Simulation summary

1. BaTaSe$_3$ (P6$_3$/mmc), r2SCAN lattice parameters and atomic positions: HSE06 + Boltzmann transport with a constant mean free path (remark: the same calculation in r2SCAN missed its lab check; without dispersion, so weakly bound layers or chains may lie too far apart; so anisotropic that a polycrystal's value can lie far from the mean) Hall carrier density at 295 K from the absolute value of the average Hall coefficient 0.151 ×10²² cm⁻³, Hall mobility at 295 K divided by the mean free path in nm 7.29 cm² V⁻¹ s⁻¹
2. otherwise hydrogen-terminated GaN(0001) surface with one substitutional scandium atom on the nearest same-sublattice top-layer site not bonded to the reaction site, reaction NH3(g) + CH3* → NH2* + CH4(g) (exchange with a surface group; the molecule's H atom bonds to the surface group's C atom, and the rest of the molecule stays on the surface) at a surface Ga atom, θ_H = 0.75 ML, neighbouring Ga site occupied by H, cell area 1.05 nm²: HSE06-D3(BJ)//r2SCAN+rVV10 (remark: not checked against measurements; the surface rearranged as it relaxed) adsorption energy of the reactant before it reacts (negative values mean binding) -1.17 eV, E$_{rxn}$ (separated products vs. separated reactants) 0.18 eV, reaction energy ΔE, separated reactants → adsorbed products (before desorption) 0.27 eV
3. bare β-Si3N4(10-10), Al atom (in CH3Al; bonded to C, and to 3 N of the surface) of reacted AlMe2Cl (split into CH3Al (on N), CH3 (on Si) and Cl (on Si)), coverage 0.76 per nm²: r2SCAN+rVV10 (remark: other products may be lower) r(Al-C) 1.92 Å, min. Al-N bond length (to surface) 1.84 Å, length of the longest bond from aluminum to surface nitrogen 2.22 Å, z − z(top heavy atom of the adsorbate-free surface) 1.1 Å
4. clean W(110) surface, tetrakis(dimethylamido)hafnium adsorbed on a full inhibitor layer of C6H6 (bound by C6H6 → C6H5* + ½ H2; 2.7 per nm²), surface cell area 1.48 nm²: optB88-vdW//r2SCAN+rVV10 (remark: not checked against measurements) adsorption energy of the intact molecule, negative when bound -1.08 eV
5. Cl atom adsorbed on the Si-terminated CoSi$_2$(111) surface: RPBE//rev-vdW-DF2 (remark: the same calculation in rev-vdW-DF2 missed its lab check on binding energies) G$_{ads}$ (harmonic), 10 Pa, 200 °C -1.75 eV, G$_{ads}$ (harmonic), 10 Pa, 300 °C -1.54 eV, G$_{ads}$ (harmonic), 10 Pa, 400 °C -1.33 eV
6. a-InGaO (In:Ga = 3:1), O atom (bonded to 3 In; 1.68 Å from the defect) at interstitial H (charge +1; as a hydroxyl; nearest metals Ga at 2.3 Å, In at 2.6 Å, In at 2.8 Å, In at 3.0 Å and In at 3.0 Å): r²SCAN (remark: such values missed their lab check; a learned potential made the glass) C_Q (e²qQ/h) of ¹⁷O 2.75 MHz, η$_Q$ 0.61
7. [Zn(C$_2$H$_2$O$_2$S)(H$_2$O)$_4$] species in an aqueous medium, octahedral, singlet, ligand bound by 1 carboxyl O and 1 thiol S; ligand, in any protonation state: thioglycolate: ωB97M-V/SMD//B3LYP-D4 with no outer waters HOMO energy -7.998 eV, LUMO eigenvalue (state may have diffuse character) 0.461 eV, gas-to-solution transfer energy (continuum solvent model) -234.7 kJ mol⁻¹, dipole moment 19.88 D
8. aqueous ligand substitution [MoO$_2$(OH)$_2$(H$_2$O)] + C$_3$H$_4$O$_4$ → [MoO$_2$(C$_3$H$_3$O$_4$)(OH)(H$_2$O)] + H$_2$O, ligand, in any protonation state: malonate: PBE0-D3(BJ)/SMD//B3LYP-D4 with 12 explicit outer waters (remark: not checked against measurements, and ωB97M-V/SMD's mean absolute error on binding constants is 1.8 log units) log K at 25 °C 1.6